DFT results

- Zn2Hg3Te5 (I-4m2): GGA-PBEsol B_0 45 GPa